When Cs₃AcV₂S₈ in No. 164 is calculated with r2SCAN+rVV10, the normalized first moment of the occupied V 3d projected density of states about the VBM is -2.26 eV, the n(S 3p) per atom summed over filled states is 4.7 and the normalized first moment of the occupied S 3p projected density of states about the VBM is -1.66 eV.
When HfTiAg in No. 129 is calculated with r2SCAN, the shortest Ti–Ti bond length is 2.74 angstrom, the shortest Ag–Ag bond length is 2.88 angstrom and the minimum hafnium–silver bond distance d_min is 2.91 angstrom.
When La₂YHfN₄ in No. 10 is calculated with r2SCAN, the elastic stiffness C46 is 5.2 GPa.
We ran r2SCAN on Ni₄GeSi₃ in No. 6 and found that its colour parameter L* is 77, its CIELAB a* is -2, its CIELAB yellow-blue coordinate b* is 4 and its chroma C* is 5.
We ran r2SCAN+rVV10 on Sr₂PtBr₈ in No. 12 and found that its minimum platinum–bromine bond distance d_min is 2.47 angstrom and its minimum strontium–bromine bond distance d_min is 2.94 angstrom.
When Sc₃Rh₄As₄ in No. 71 is calculated with r2SCAN, the ρλ along the worst axis is 38.7 ×10⁻¹⁶ Ω m².
We ran r2SCAN on LaAu₈Bi₃ in No. 160 and found that its n(Bi 6s) per atom summed over filled states is 1.9, its band center ε_6s − EF of occupied Bi states is -10.94 eV, its n(Bi 6p) per atom summed over filled states is 3.3 and its band center ε_6p − EF of occupied Bi states is -3.17 eV.
We ran r2SCAN on Fe₂RhCu in No. 123 and found that its plasma energy is 6.07 eV, its root mean square (RMS) electron velocity on the Fermi surface is 5.50 ×10⁵ m/s, its bulk resistivity × electron mean free path is 8.80 ×10⁻¹⁶ Ω m², its smallest principal plasma frequency is 6.07 eV, its highest plasma frequency ωp in any direction is 6.08 eV and its best-axis ρλ is 8.63 ×10⁻¹⁶ Ω m².
We ran r2SCAN on Hf₃ZrRu₄ in No. 47 and found that its shear modulus μ is 103 GPa, its modulus of elasticity is 265 GPa, its transverse contraction ratio is 0.28, its density ρ is 12.6 g/cm³, its B is 204 GPa and its Ranganathan–Ostoja-Starzewski anisotropy index is 0.38.
We ran r2SCAN on LaScPt₂Ge₂ in No. 164 and found that its elastic stiffness C11 is 243 GPa, its elastic stiffness C12 is 115 GPa, its elastic stiffness C13 is 64.6 GPa, its elastic stiffness C33 is 166 GPa, its elastic stiffness C44 is 46.6 GPa and its elastic stiffness C14 is 13.7 GPa.
When BaPdAu in P-6m2 is calculated with r2SCAN, the interband ε2 at 0.5 eV is 0.31, the interband ε2 at 0.75 eV is 3.5, the interband ε2 at 1 eV is 7.1, the interband ε2 at 1.25 eV is 13, the interband ε2 at 1.5 eV is 11 and the interband ε2 at 2 eV is 9.7.
When As₈Se₃ in No. 166 is calculated with r2SCAN+rVV10, the shortest As–As bond length is 2.51 angstrom and the minimum arsenic–selenium bond distance d_min is 2.61 angstrom.
We ran r2SCAN on Ti₃TaNi₁₂ in No. 123 and found that its N(EF) including spin-orbit coupling is 0.65 per eV per atom and its cohesive energy per atom with spin-orbit coupling (SOC) is 5.15 eV/atom.
We ran r2SCAN on Ca₂Pt₃ZnGe₄ in No. 115 and found that its volume-normalised absorption cross-section of a small spherical particle in water over 400–700 nm is 26 μm²/μm³ and its volume-normalised absorption cross-section of a small spherical particle in water over 700–1350 nm is 6.1 μm²/μm³.
When Ag₄SeF in No. 11 is calculated with HSE06, the calculated band gap is 0.00 eV.
When Sc₆IrP₂ in No. 189 is calculated with r2SCAN, the volume-normalised absorption cross-section of a small spherical particle in water over 400–700 nm is 18 μm²/μm³ and the volume-normalised absorption cross-section of a small spherical particle in water over 700–1350 nm is 5.3 μm²/μm³.
When Cs(UO₂)₂(C₂O₄)₂(OH)·H₂O in No. 11 is calculated with r2SCAN+U shifted to the HSE06 gap, the index of refraction along b at a wavelength of 589 nm is 1.63, the RI at 589 nm (vibration direction 43° from a) is 1.66 and the 589 nm refractive index for polarization 35° off the c-axis is 1.76.
When Ba₄SnF₁₀ in No. 87 is calculated with r2SCAN, the effective mass of electrons in the (001) plane is 1.4 m0 and the me* along c is 1.2 m0.
When MgZn₃S₄ in No. 215 is calculated with r2SCAN, the energy separation ΔE to the next valence band is 0.00 eV.
We ran r2SCAN+rVV10 on Cs3Ge2Br9 in P3m1 and found that its effective mass of electrons in the (001) plane is 0.82 m0 and its me* along c is 0.36 m0.
We ran r2SCAN on Na₃CrN₃ in No. 36 and found that its ΔHf is -0.46 eV/atom.
When Sc₃NiRh₂In₃ in No. 189 is calculated with r2SCAN, the n(Sc 3d) per atom summed over filled states is 1.8, the band center ε_3d − EF of occupied Sc states is -1.92 eV, the n(Ni 3d) per atom summed over filled states is 8.9, the band center ε_3d − EF of occupied Ni states is -1.68 eV, the n(Rh 4d) per atom summed over filled states is 8.5 and the band center ε_4d − EF of occupied Rh states is -2.31 eV.
We ran r2SCAN + spin-orbit coupling on VCrMn₂ in No. 123 and found that its spin contribution to the magnetization is 0.21 T.
We ran r2SCAN+U on Li₄AgCu₃F₁₂ in No. 204 and found that its mean Bader atomic volume of lithium is 2.7 Å3, its mean Bader atomic volume of silver is 15.8 Å3, its mean Bader atomic volume of copper is 9.5 Å3 and its mean Bader atomic volume of fluorine is 12.0 Å3.